According to HSE, Ga7Te10 (No. 155) has a calculated Eg of 1.59 eV.
According to r²SCAN, a (100)-oriented Ga4GeSe4 surface (No. 205) has an IP of 5.59 eV.
According to r²SCAN, Be2SnGeP4 (No. 17) has a r2SCAN-BTE phonon thermal conductivity at 300 K, maximised over all directions of 37.57 W/m-K and a relative increase in r²SCAN κ_lat at T = 300 K on removing phonon-isotope scattering of 18.1 %.
According to r²SCAN, YNiGa2 (No. 63) (spin-orbit: if heavy) has a line resistivity at 8 nm linewidth and 300 K (square cross-section, r2SCAN with any spin-orbit coupling correction) of 25.1 μΩ cm.
According to PBEsol+DMFT at 600 K with no U on the anions, paramagnetic, at long wavelengths, Mn2O3 (No. 148) (double counting: following, bands: pbesol, kelvin: 600, wavelength: 633) has a long-wavelength refractive index from DMFT of 2.41. Experimentally, Mn2O3 (bixbyite, Ia-3) has a refractive index of 2.45 (at 589 nm).
At the GGA-PBEsol level, a (01-12)-oriented Ni4Be3Si2 surface (No. 166) (treated as non-magnetic) shows a surface energy of 2.22 J m-2.
At the r²SCAN level, a (100)-oriented CoNi2Si6 surface (No. 71) (treated as non-magnetic) shows a surface energy of 1.59 J m-2.
According to r2SCAN+U, YBiFe6(BO3)8 (No. 3) has a V/N of 10.1 Å³ per atom.
According to Boltzmann equation in the hybrid HSE06, ZnWN2 (P3m1) (temperature: 300, grain: 100) has a direction-averaged lattice thermal conductivity κ_lat at 300 K from the HSE06 phonon BTE of 25.98 W/m-K, a κL along the lowest-κ direction at 300 K (HSE06, BTE) of 10.82 W/m-K, a max-to-min anisotropy ratio of the phonon thermal conductivity at 300 K from HSE06 BTE calculations of 3.10, a mean ratio of phonon linewidth to phonon frequency at 300 K from the Boltzmann equation with HSE06 force constants of 1.09 %, an off-diagonal fraction κOD/κL at 300 K from phonon Boltzmann transport at the HSE06 level of 0.80 % and a direction-averaged κL for 100 nm grains at 300 K from the HSE06 phonon BTE of 15.95 W/m-K.
According to GGA-PBEsol, Cr2AlB2 (Cmmm) has a magnetization M of 0.00 μB per atom.
According to r²SCAN, a (11-20)-oriented BaGe2B6 surface (No. 160) has an IP of 4.33 eV.
At the r2SCAN+rVV10 level, Ti3Rh3SiP2 (No. 189) shows a calculated Eg of 0.00 eV.
According to HSE, ScAlCO (R-3m) has a magnetization M of 0.00 μB per atom.
According to DD-r2SCANH with spin-orbit coupling, HgBe3Te4 (No. 121) has a calculated Eg of 1.79 eV.
At the r²SCAN level, a (101)-oriented LiGe surface (No. 123) shows a work function φ of 3.87 eV.
According to r²SCAN, TiNb (No. 65) has a V/N of 17.6 Å³ per atom.
At the r2SCAN with the gap of HSE06, with independent particles level, NaCuS (No. 160) shows a largest principal refractive index in the long-wavelength limit of 2.48 and a single-oscillator energy E0 of 4.0 eV.
According to r2SCAN+U, NaAg3Bi2Ni4V6O24 (No. 2) has a calculated Eg of 2.51 eV.
According to r²SCAN, Tl2SrO2 (P-3m1) has a density ρ of 8.23 g/cc and an atomisation energy per atom of 3.95 eV atom⁻¹.
At the r2SCAN+rVV10 level, Fe2RuS6 (No. 147) shows a magnetization M of 0.00 μB per atom.
According to HSE, Sr3SnS4 (No. 217) has a calculated Eg of 1.58 eV.
At the r²SCAN level, a (10-13)-oriented ZnGaON surface (No. 156) (remark: may be polar) shows a surface energy of 1.98 J m-2.
At the HSE level, LiZnGaGeP2S2 (P-421m) shows a formation energy of -0.69 eV atom⁻¹.
At the r²SCAN level, ZrHg3 (Pm-3m) shows a density ρ of 13.44 g/cc, a formation energy with respect to competing phases of 6 meV/atom, an atomisation energy per atom of 1.88 eV atom⁻¹ and a Fermi-level density of states of 0.80 per eV per atom.